First-principles data

compound & symmetry & system & theory & remark & result \\
\hline
PbTiO3 & R3m & on the lattice of PbHfO3 & DFT (PBEsol) & - & median ħω of optical transitions 5.599 eV \\
hexagonal HfLa2CaO6 & P-6m2, No. 187 & - & DFT (r2SCAN) & - & median ħω of optical transitions 8.684 eV \\
BaSrAgSb & F-43m & on the lattice of BaSrAgBi & HLE17 & - & median ħω of optical transitions 1.373 eV \\
orthorhombic HfGeO4 & Cmmm, No. 65 & -2.4% biaxial strain in the (100) plane & DFT (r2SCAN) & - & median ħω of optical transitions 10.65 eV; strain energy per atom 23.65 meV per atom; average in-plane stress (tensile positive) -14.88 GPa \\
BiF3 & P63/mmc & at 5 GPa & HSE06+BSE & - & median ħω of optical transitions 7.269 eV \\
B3N2P & Fmm2 & at 1 GPa & rev-vdW-DF2 & - & median ħω of optical transitions 4.160 eV \\
rhombohedral Sc3LaO6 & R-3, No. 148 & - & DFT (PBEsol) & - & median ħω of optical transitions 7.685 eV \\
monoclinic SO3 & P21/c, No. 14 & +3% biaxial strain in the (001) plane & SCAN & - & median ħω of optical transitions 11.41 eV \\
Cs2AgSbF6 & Fm-3m & on the lattice of Cs2KSbF6 & DFT (PBEsol) & - & median ħω of optical transitions 8.233 eV \\
MgGa2Te4 & C2 & - & hybrid DFT (HSE06) & - & median ħω of optical transitions 4.979 eV \\
monoclinic Bi2NaS3F & P21/m, No. 11 & - & DFT (r2SCAN) & - & median ħω of optical transitions 4.329 eV \\
MgSnO3 & P4/mbm & - & DFT (PBEsol) & - & median ħω of optical transitions 8.102 eV \\
cubic antiperovskite Ca3GeO & - & +2% biaxial strain in the (001) plane & DFT (r2SCAN) & doubtful & median ħω of optical transitions 2.326 eV \\
monoclinic Bi2Sr2O7 & C2/m, No. 12 & on the lattice of Ba2Bi2O7 & DFT (r2SCAN) & - & median ħω of optical transitions 5.221 eV \\
Ga2SiSe & I-42d & +1.5% shear strain between [100] and [001] & DFT (PBEsol) & - & median ħω of optical transitions 3.351 eV; strain energy per atom 0.699 meV per atom; τ 0.649 GPa \\
SbGaO2Se & P4mm & +1.5% biaxial strain in the (001) plane, other dimensions held & DFT (PBEsol) & - & median ħω of optical transitions 4.135 eV; strain energy per atom 6.073 meV per atom; average in-plane stress (tensile positive) 4.009 GPa \\
tetragonal Pb5Sr3O8 & I4mm, No. 107 & on the lattice of Ba3Pb5O8 & DFT (PBEsol) & - & median ħω of optical transitions 4.708 eV \\
trigonal Al3B3N3SbP2 & P31m, No. 157 & - & DFT (PBEsol) & - & median ħω of optical transitions 5.173 eV \\
tetragonal Nb2TiCaO8 & I-4m2, No. 119 & on the lattice of CaZrNb2O8 & DFT (r2SCAN) & - & median ħω of optical transitions 6.363 eV \\
trigonal Tl2PtF6 & P-3m1, No. 164 & +1.5% uniaxial strain along [1-100] & DFT (PBEsol) & - & median ħω of optical transitions 6.844 eV; strain energy per atom 0.289 meV per atom; uniaxial stress (tension positive) 0.434 GPa \\
monoclinic TiAlLaO5 & C2/c, No. 15 & - & DFT (r2SCAN) & - & median ħω of optical transitions 8.604 eV \\
CaTeF6 & C2/m & - & HSE06+BSE & - & median ħω of optical transitions 8.364 eV \\
monoclinic LiSeAsS & Cm, No. 8 & +1% biaxial strain in the (100) plane, other dimensions held & HSE06+BSE & - & median ħω of optical transitions 1.657 eV \\
monoclinic VNbCaO6 & Cm, No. 8 & +4.5% shear strain between [010] and [100] & DFT (PBEsol) & - & median ħω of optical transitions 6.106 eV; strain energy per atom 4.020 meV per atom; τ 2.241 GPa \\